Q: What does RPBE give for Zr substituting for Ni at the Σ5 (210)[001] symmetric tilt grain boundary in CsCl-type NiAl (one solute atom per 0.73 nm²) (remark: not checked against measurements; a lower, rearranged form isn't counted)?
A: The minimum segregation energy over all sites, relative to a substitutional site in bulk NiAl (negative if bound) is -1.35 eV.